DFT results

NiNb (P21/m) by DFT (PBEsol) → avg. NN distance at the Nb site (7 neighbors) 2.631 Å